Simulation summary

r2SCAN on HSE06 geometries run on zinc blende GaAs, vacancy on the gallium sublattice, charge 0, spin 3/2, about C3v symmetry, nucleus: As with 4 Ga at 2.45 to 2.47 Å, 7.96 Å from the atom with the most spin, mean of 3 alike (remark: the isotropic part lacks core polarization; in a test radical the isotropic part was over 25% off the all-electron value) finished: isotropic hyperfine coupling to arsenic-75 = 9.20 MHz, ⁷⁵As anisotropic HFCC (A∥ − A_iso)/2 = 4.95 MHz